formula & space group & theory & remark & result \\
\hline
NiIrBaAs$_2$ & I-4m2, no. 119 & HSE & - & density of states within about 0.2 eV of the Fermi level 0.553 states/eV per atom \\
ordered Mg$_{0.75}$Cd$_{0.25}$ & Pm-3m, no. 221 & MS-B86bl & doubtful & mean Fermi velocity 10.45 10⁵ m/s \\